Calculated properties

* halite-structure MgO with 1 Zr at Mg sites plus 1 Mg vacancy, 16 formula units per cell, lowest arrangement found, stress-free, space group I4/mmm, pseudocubic axes a ≤ b ≤ c, single domain at 0 K and fixed strain: LDA (remark: not checked against measurements; r2SCAN+rVV10 misses the rise in permittivity seen in real (Be,Mg)O films) c-axis large-signal dielectric constant κ for a ±1 MV/cm field swing 11.4, induced polarization ΔP_c (E ∥ c, 1 MV/cm) 0.92 μC/cm2, volumetric capacitive energy density at 1 MV cm⁻¹ along c 0.46 J/cm³
* hydroxylated monoclinic HfO2(-111), with 2.3 terminal OH and 2.3 bridging OH per nm², band of the bend of OH bonded to Hf (one mode per cell) at the reacting site before the step O-H* + SiCl4 → O-SiCl3* + HCl, 1.3 nm² cell: PBEsol (remark: not checked against measurements) infrared intensity per cell for polarization perpendicular to the surface 16 km/mol
* InP, P self-interstitial (P_i), net spin 0 μB at charge +1 and 1 μB at charge 0: DD-r2SCAN (remark: a lower electronic state was found; such values missed their lab check) Franck–Condon relaxation energy in charge state +1 after a vertical transition from charge state 0 0.79 eV
* F at a subsurface interstitial site of the Si-terminated hexagonal-phase MoSi2(10-11) surface, 1.4 F atoms/nm², most stable site 2.15 to 4.3 Å deep: rev-vdW-DF2 (remark: metastable, as a structure with a displaced host atom lies lower) height h of F above the top atoms of the bare surface -3.38 angstrom, distance between F and the closest Si atom 1.80 angstrom, distance between F and the closest Mo atom 2.08 angstrom, net charge on fluorine (Bader partitioning) -0.98 e
* Sc2O3 in the amorphous state, one H2 molecule, at one cell's bottleneck, in a ring of 3 Sc and 3 O atoms, centred 1.8 Å from the nearest atom of the undisturbed glass, closest contact H to Sc 1.94 Å: rev-vdW-DF2 on r2SCAN+rVV10 geometries (remark: not checked against measurements; a learned potential made the glass; for the intact gas, which may also react with the glass) activation energy of permeability (peak of the lowest-barrier path across the glass, gas-phase reference) 1.95 eV, diffusion barrier (highest point on the lowest-barrier path through the glass, relative to the lowest-energy site) 1.78 eV
* a bilayer of H-MoSeTe (Se-Mo-Te from the bottom) in AbA AcA stacking, sites lettered from the bottom, anions in capitals: HSE06-D3(BJ) on r2SCAN+rVV10 geometries (remark: not checked against measurements; sensitive to the layer spacing, which this method didn't relax) stacking energy relative to AbA BaB 159.11 meV per unit cell
* wurtzite AlN with Sr on 12.5% of the cation sites and Si on 12.5% of the cation sites, stress-free, one quasi-random Al36Sr6Si6N48 cell, uniform polarization reversal through the layered hexagonal structure: r2SCAN+rVV10 cell volume per cation at the saddle point 21.49 Å3, c/a (TS) 1.278, computed bandgap (at the transition state) 2.41 eV
* P42/nmc tetragonal polymorph of Hf0.5Zr0.5O2 with 3.12% of the anion sites substituted by N and 3.12% by F, stress-free, one quasi-random Hf16Zr16O60N2F2 cell: HSE06 on r2SCAN+rVV10 geometries (remark: the same calculation in r2SCAN+rVV10 missed its lab check; the tetragonal cell is distorted, and is tetragonal only on average) relative energy (polar Pca2_1 phase = 0) 52.1 meV per formula unit